Simulation summary

ScZr4Se8 (space group R-3m, No. 166) by EV93 → density of states within about 0.4 eV of the Fermi energy 0.433 states/eV per atom